Within DFT (PBEsol), Ir2PtMn [Pmmm] is found to have a D_calc of 19.24 g/cc, a ⟨dNN⟩ of 2.622 Å, a unit cell dimension a of 2.699 Å, a cell parameter along the b axis of 3.722 Å, a unit cell dimension c of 5.451 Å and an average Ir-site bond length (12 nearest neighbors) of 2.686 Å.
TiCo3CuAl [Amm2] was studied in DFT (r2SCAN), where its D_calc equals 7.118 g/cc, its ⟨dNN⟩ equals 2.477 Å, its unit cell dimension a equals 4.152 Å, its cell parameter along the b axis equals 4.145 Å, its unit cell dimension c equals 8.546 Å and its average Co-site bond length (14 nearest neighbors) equals 2.678 Å.
SnPt₂SSe₅ [P3m1] was studied in rev-vdW-DF2, where its D_calc equals 7.841 g/cc, its ⟨dNN⟩ equals 2.578 Å, its unit cell dimension a equals 3.782 Å, its unit cell dimension c equals 16.00 Å and its average Sn-site bond length (6 nearest neighbors) equals 2.679 Å.
Within DFT (r2SCAN), Cs₄CuHgAs₂ (cesium copper mercury arsenide) [C2/m] is found to have a D_calc of 5.372 g/cc, a ⟨dNN⟩ of 3.075 Å, a unit cell dimension a of 8.242 Å, a cell parameter along the b axis of 11.28 Å, a unit cell dimension c of 6.291 Å and a cell angle beta (conventional cell) of 91.25 deg.
Within hybrid DFT (HSE06), BaAgPO₄ [P4̄2₁m] is found to have a D_calc of 4.249 g/cc, a ⟨dNN⟩ of 1.812 Å, a unit cell dimension a of 6.004 Å and a unit cell dimension c of 7.376 Å.
Within DFT (PBEsol), the Ti-Fe compound Ti₆Fe₇ [R3̄m] is found to have a D_calc of 6.833 g/cc, a ⟨dNN⟩ of 2.474 Å, a unit cell dimension a of 4.688 Å, a unit cell dimension c of 25.98 Å and an average distance from the Fe site to its first coordination shell of 2.546 Å.
MgGa₂Te₄ (magnesium gallium telluride) [C2] was studied in DFT (r2SCAN), where its D_calc equals 4.903 g/cc and its ⟨dNN⟩ equals 2.663 Å.
Within hybrid DFT (HSE06), lead metatantalate [P4/mmm] is found to have a D_calc of 8.897 g/cc, a ⟨dNN⟩ of 2.051 Å, a unit cell dimension a of 3.940 Å, a unit cell dimension c of 7.995 Å and an average Pb-site bond length (12 nearest neighbors) of 2.758 Å.
SnGeSeTe3 [Cmc21] was studied in r2SCAN+D3(BJ), where its D_calc equals 6.082 g/cc, its ⟨dNN⟩ equals 2.680 Å, its unit cell dimension a equals 4.080 Å, its cell parameter along the b axis equals 15.19 Å, its unit cell dimension c equals 11.51 Å and its average Sn-site bond length (8 nearest neighbors) equals 3.145 Å.
the V-Co compound V₃Co₂ [P4/mmm] was studied in DFT (PBEsol), where its D_calc equals 7.603 g/cc, its ⟨dNN⟩ equals 2.481 Å, its unit cell dimension a equals 2.881 Å, its unit cell dimension c equals 14.24 Å and its average Co-site bond length (8 nearest neighbors) equals 2.484 Å.
Within hybrid DFT (HSE06), Ca₈BiAsTe₄Br₂ [C222] is found to have a D_calc of 4.224 g/cc, a ⟨dNN⟩ of 3.059 Å, a unit cell dimension a of 8.934 Å, a cell parameter along the b axis of 12.54 Å, a unit cell dimension c of 8.941 Å and an average As-site bond length (6 nearest neighbors) of 2.970 Å.
WMo2Si2C5 [R3m] was studied in DFT (r2SCAN), where its D_calc equals 6.912 g/cc, its ⟨dNN⟩ equals 1.947 Å, its unit cell dimension a equals 3.117 Å, its unit cell dimension c equals 42.14 Å and its average Mo-site bond length (4 nearest neighbors) equals 2.033 Å.
Within DFT (PBEsol), Ca₃Ta₂O₃Se₄ [P6₃] is found to have a D_calc of 5.974 g/cc, a ⟨dNN⟩ of 2.279 Å, a unit cell dimension a of 9.781 Å, a unit cell dimension c of 5.678 Å and an average distance from the Se site to its first coordination shell of 2.627 Å.
Within hybrid DFT (HSE06), RbNa₂Au₃BiP [R3m] is found to have a D_calc of 7.502 g/cc, a ⟨dNN⟩ of 2.800 Å, a unit cell dimension a of 5.989 Å and a unit cell dimension c of 20.57 Å.
Within DFT (r2SCAN), Hg7S2Te5 [R3m] is found to have a D_calc of 7.620 g/cc, a ⟨dNN⟩ of 2.727 Å, a unit cell dimension a of 4.527 Å, a unit cell dimension c of 77.57 Å and an average Hg-site bond length (4 nearest neighbors) of 2.775 Å.
RePt2 [I41/amd] was studied in DFT (PBEsol), where its D_calc equals 21.50 g/cc, its ⟨dNN⟩ equals 2.653 Å, its unit cell dimension a equals 3.909 Å, its unit cell dimension c equals 23.31 Å and its average Re-site bond length (12 nearest neighbors) equals 2.742 Å.